DFT results

amorphous SiO₂ surface at a coverage of 4.1 OH per nm², N atom (in a molecule with no bond to the surface; bonded to H and 2 C; accepting an H bond from O) of intact adsorbed HNEt2, surface coverage 0.69 nm⁻² by HSE06 ΔSCF on r²SCAN+rVV10 geometries (remark: not checked against measurements; one small patch, and a learned potential made the glass; the surface is metastable, as it has a lower form; at best metastable, as a reacted form is lower) → core-level N 1s binding-energy shift (relative to N bonded to H and 2 C in gaseous HNEt2) 0.65 eV
surface-fluorinated monoclinic HfO₂(-111) (F coverage: 18.3 atoms/nm²), ligand transfer F* + AlCl(CH3)2 → CH3* + AlFCl(CH3), which hands CH3 to a top Hf atom (originally bonded to 5 F and 3 O), A = 1.31 nm² per surface cell by ωB97M-V//r²SCAN+rVV10 (remark: r2SCAN+rVV10 missed its lab check on barriers; a higher saddle may lie on the way; a more strongly bound state lies off this path; other bonds change too; the barrier may be largely the molecule's release from another site; the starting site has a lower form; the surface is metastable, as it has a lower form) → overall barrier (largest rise from any state to a later one, desorption included) 1.87 eV